{"formula": "InAlGa2As4", "sg": "I-4", "xc": "r²SCAN+D4+SOC", "InGa3As4–InAl3As4 mixing energy (I-42m endmembers as reference) [meV per atom]": 1.898}